r2SCAN meta-GGA gives Pb(Ti) (site 1 of 7) in Ti₇WC₆N₂ in Pm, no. 6 (site fraction 1/14) (remark: doubtful: two programs disagree under PBEsol) a substitution energy of 9.44 eV.
r2SCAN meta-GGA predicts that In(Al) in ZrRhAl₂ in P4/mmm, no. 123 (site fraction 1/16) has a substitution energy of 1.02 eV.
r2SCAN+rVV10 gives O(N) (site 3 of 3) in ordered In₀.₆Ga₀.₄N in Imm2, no. 44 (site fraction 1/15) a substitution energy of -2.06 eV.
DFT-LDA predicts that Sb substituting for Bi in Sr3BiO6 in R-3 (1 in 4) (remark: doubtful: it includes the strain energy of another functional's geometry) has a substitution energy of -2.77 eV.
N12 gives Co(Pd) in pyrite-type PdN₂ (site fraction 1/16) (remark: doubtful) a substitution energy of 0.11 eV.
MACE-MPA-0 (machine-learned potential) predicts that In(Si) in SrPt₃Si₂ in P6/mmm, no. 191 (site fraction 1/12) has a substitution energy of 0.22 eV.
DFT (PBEsol) predicts that Si(C) in Zr₈C₃N₄O in R3̄m, no. 166 (site fraction 1/6) has a substitution energy of 3.40 eV.
r2SCAN meta-GGA predicts that W(In) in pyrochlore-type In₂Si₂O₇ (site fraction 1/8) has a substitution energy of 2.52 eV.
HSE06 hybrid DFT gives S(As) in ordered In₀.₇₅Al₀.₂₅As in I4̄2m, no. 121 (site fraction 1/16) a substitution energy of 0.40 eV.
SevenNet-0+D3(BJ) (machine-learned potential) predicts that Ge(Sb) (site 2 of 5) in BiSb₅S₂Te₇ in P1, no. 1 (site fraction 1/10) has a substitution energy of 0.10 eV.
DFT (PBEsol) predicts that Si(As) in B₄PAsSb₂ in Pmm2, no. 25 (site fraction 1/8) (remark: doubtful) has a substitution energy of 0.24 eV.
HSE06 hybrid DFT gives Cu(Au) in Nb₃Au₂ in I4/mmm, no. 139 (site fraction 1/10) a substitution energy of 0.46 eV.
DFT (PBEsol) predicts that Cu(Si) in ε-FeSi (site fraction 1/16) (remark: doubtful) has a substitution energy of 2.48 eV.
WC gives Sn substituting for Al in Ta3Al2C in P4132 (1 in 8) (remark: doubtful: it includes the strain energy of another functional's geometry) a substitution energy of 1.15 eV.
r2SCAN meta-GGA gives Re(Ge) in A15 V₃Ge in Pm3̄n, no. 223 (site fraction 1/8) a substitution energy of 0.31 eV.
MACE-MPA-0 (machine-learned potential) predicts that Hf(Ti) in TiMoSi in P31m, no. 157 (site fraction 1/9) has a substitution energy of -0.10 eV.
PET-OMAD-S (machine-learned potential) gives S(C) (next to 3 Hf and 3 Zr) in Hf₄Zr₃C₂N₅ in Cm, no. 8 (site fraction 1/6) a substitution energy of -0.29 eV.
r2SCAN+D3(BJ) predicts that Ti substituting for Ga (site 2 of 2) in CaGa4O7 in C2/c (1 in 8) (remark: doubtful: it includes the strain energy of another functional's geometry) has a substitution energy of -1.73 eV.
HSE06 hybrid DFT gives Li substituting for Ge in GeSb2Te4 in R3m (1 in 4) (remark: doubtful: it includes the strain energy of another functional's geometry) a substitution energy of -1.10 eV.
HSE06 hybrid DFT predicts that substitutional vanadium on the Pt site in Ti₃Pt in Pm3̄n, no. 223 (site fraction 1/8) has a substitution energy of 3.81 eV.
MS-B86bl gives Cd(Sc) (14-fold site) in Mg₄Sc₃Ag in P4/mmm, no. 123 (site fraction 1/12) (remark: doubtful: it includes the strain energy of another functional's geometry) a substitution energy of -0.19 eV.
r2SCAN meta-GGA gives P substituting for Se (site 1 of 3) in Sc4SSe5 in C2/m (1 in 15) a substitution energy of 1.97 eV.
PBEsol+D3(BJ) gives Cd(Ga) in CuGaSiSe₄ in I4̄, no. 82 (site fraction 1/5) (remark: doubtful: it includes the strain energy of another functional's geometry) a substitution energy of 1.10 eV.
PET-OMAD-S (machine-learned potential) gives Cs(Ba) in BaW₂O₆ in C2/m, no. 12 (site fraction 1/4) a substitution energy of 3.34 eV.